Simulation summary

| Compound | Space group | Case | Method | Remark | Result |
|---|---|---|---|---|---|
| orthorhombic hafnium trisulfide | Cmcm, orthorhombic | biaxial ε∥ = +2%, (010) plane | PET-MAD-S 1.6+D3(BJ) (machine-learned potential) | - | strain energy 6.745 meV/atom; ⟨σ∥⟩ (tension positive) 2.540 GPa |
| orthorhombic scandium(III) telluride | Fddd, orthorhombic | biaxial ε∥ = +1%, (100) plane | DFT (PBEsol) | - | strain energy 1.420 meV/atom; ⟨σ∥⟩ (tension positive) 0.819 GPa |
| monoclinic C10H24P2O4 | C2/m, monoclinic | uniaxial strain ∥ [001]: +2% | rVV10 | - | strain energy 0.063 meV/atom; uniaxial stress (+ tensile, − compressive) 0.062 GPa |
| cubic MoOsTa2 | Fm-3m, cubic | biaxial ε∥ = +3%, (111) plane | PET-OMat-S (machine-learned potential) | - | strain energy 36.42 meV/atom; ⟨σ∥⟩ (tension positive) 11.70 GPa |
| ThSi2-type yttrium disilicide | - | biaxial ε∥ = -0.5%, (110) plane | SevenNet-l3i5 (machine-learned potential) | - | strain energy 0.375 meV/atom; ⟨σ∥⟩ (tension positive) -0.623 GPa |
| trigonal BGa2In3Sb6 | P3m1, trigonal | biaxial ε∥ = +1%, (11-20) plane | PET-OMat-S (machine-learned potential) | - | strain energy 1.523 meV/atom; ⟨σ∥⟩ (tension positive) 0.783 GPa |
| monoclinic Hg3MgSe4 | Pc, monoclinic | uniaxial strain ∥ [001]: +2% | DFT (r2SCAN) | - | strain energy 1.503 meV/atom; uniaxial stress (+ tensile, − compressive) 0.862 GPa |
| RhC6N6H3 | P-31m | -1.2% biaxial strain in the (0001) plane | rVV10 | - | strain energy 0.180 meV/atom; ⟨σ∥⟩ (tension positive) -0.185 GPa |
| orthorhombic AlGaMg6Pd2 | Pmm2, orthorhombic | uniaxial strain ∥ [010]: -1% | hybrid DFT (HSE06) | doubtful | strain energy 0.653 meV/atom |
| orthorhombic barium dititanate | Pnma, orthorhombic | [010] axis strained by +1.6%, remaining dimensions unchanged | PET-MAD-S 1.6 (machine-learned potential) | - | strain energy 2.424 meV/atom; uniaxial stress (+ tensile, − compressive) 3.463 GPa |
| Cd2Be4Se3Te3 | P3m1 | +1.6% biaxial strain in the (0001) plane | PET-OMAD-S (machine-learned potential) | - | strain energy 3.766 meV/atom; ⟨σ∥⟩ (tension positive) 1.599 GPa |
| tetragonal Co3FeMnNi3 | P4mm, tetragonal | biaxial ε∥ = +2.4%, (001) plane | MEAM (force field) | - | strain energy 9.444 meV/atom; ⟨σ∥⟩ (tension positive) 5.404 GPa |
| MgSc2Fe | P4/mmm | -2% biaxial strain in the (001) plane | HSE12 | - | strain energy 8.829 meV/atom; ⟨σ∥⟩ (tension positive) -3.652 GPa |
| tetragonal AlB4N5 | I-4m2, tetragonal | biaxial ε∥ = -0.5%, (100) plane | GFN1-xTB (tight binding) | - | strain energy 0.801 meV/atom; ⟨σ∥⟩ (tension positive) -3.752 GPa |
| tetragonal Pd2Ti | I4/mmm, tetragonal | [100] axis strained by +3%, remaining dimensions unchanged | MACE-MPA-0 (machine-learned potential) | - | strain energy 7.002 meV/atom; uniaxial stress (+ tensile, − compressive) 4.720 GPa |
| monoclinic Hf2NbO8Ti | Cm, monoclinic | uniaxial strain ∥ [001]: +2.4% | DFT (PBEsol) | - | strain energy 5.068 meV/atom; uniaxial stress (+ tensile, − compressive) 5.542 GPa |
| rhombohedral Bi6GeTe10 | R-3m, rhombohedral | biaxially strained by -3.6% in the (0001) plane, cell otherwise fixed | r2SCAN+D3(BJ) | - | strain energy 27.61 meV/atom; ⟨σ∥⟩ (tension positive) -3.869 GPa |
| orthorhombic Br4Li2Mg | Cmmm, orthorhombic | uniaxial strain ∥ [010]: +1.6% | DFT (PBEsol) | - | strain energy 0.521 meV/atom; uniaxial stress (+ tensile, − compressive) 0.482 GPa |
| tetragonal As3In5P2 | I-4m2, tetragonal | biaxial ε∥ = +1.6%, (110) plane | PET-OMat-S (machine-learned potential) | - | strain energy 3.231 meV/atom; ⟨σ∥⟩ (tension positive) 1.138 GPa |
| monoclinic tantalum diarsenide | C2/m, monoclinic | uniaxial strain ∥ [010]: +1.5% | SOGGA | - | strain energy 2.443 meV/atom; uniaxial stress (+ tensile, − compressive) 3.032 GPa |
| orthorhombic Al8Cu3NiRu4 | Amm2, orthorhombic | biaxial ε∥ = +0.5%, (010) plane | PET-OMat-S (machine-learned potential) | - | strain energy 0.492 meV/atom; ⟨σ∥⟩ (tension positive) 1.163 GPa |
| trigonal S2Se2Te2Zr3 | P-3m1, trigonal | biaxial ε∥ = +2%, (0001) plane | r2SCAN+D3(BJ) | - | strain energy 6.929 meV/atom; ⟨σ∥⟩ (tension positive) 2.235 GPa |
| tetragonal Na4O5Te | I4, tetragonal | biaxially strained by +1% in the (110) plane, cell otherwise fixed | DFT (PBEsol) | - | strain energy 0.840 meV/atom; ⟨σ∥⟩ (tension positive) 1.018 GPa |
| tetragonal MoPd4 | I4/m, tetragonal | biaxially strained by +3% in the (001) plane, cell otherwise fixed | MEAM (force field) | - | strain energy 33.39 meV/atom; ⟨σ∥⟩ (tension positive) 11.04 GPa |